| Crystal | System | Theory | Remark | Shortest bond length Pt-Pt [Å] | Longest bond length Pt-Pt [Å] | Bond length Pt-Cl (to the adsorbate) [Å] |
|---|---|---|---|---|---|---|
| bare Pt(111) | surface Pt atom (bonded to 9 Pt, and to Cl of the adsorbate; 0.1 Å above the adsorbate-free surface's top heavy atom) beside intact adsorbed SiMe3Cl, coverage 0.94 per nm² | r2SCAN+rVV10 | at best metastable, as a reacted form is lower | 2.79 | 2.82 | 2.60 |